Computed values

At the rev-vdW-DF2 level, the solid phase of Fe$_{3}$(CO)$_{9}$S$_{2}$ (molecular solid, P$\bar{1}$, 2 f.u. per primitive cell) (remark: this method missed its lab check on differences between like compounds) shows a change in zero-point energy on sublimation of -4.0 kJ/mol.
At the rev-vdW-DF2 level, solid Bi(C7H14NS2)3 (C7H14NS2 has SMILES CCCCN(CC)C(=S)[S-]) (molecular solid, P$\bar{1}$, 2 f.u. per primitive cell) (remark: this method missed its lab check on differences between like compounds) shows a change in zero-point energy on sublimation of -4.6 kJ/mol.
At the rev-vdW-DF2 level, solid Os(C9H12)(acac)2 (C9H12 has SMILES C1=CC2CC=CC(C1)C2) (molecular crystal, space group P$\bar{1}$, Z = 2 in the primitive cell, hypothetical structure based on the Ru analogue) (remark: this method missed its lab check on differences between like compounds) shows a change in zero-point energy on sublimation of -3.9 kJ/mol.